Computed values

ordered Mg0.5Cd0.5SiAs2 (space group I-4, tetragonal) / r²SCAN+D3(BJ) / calculated smallest direct gap 1.603 eV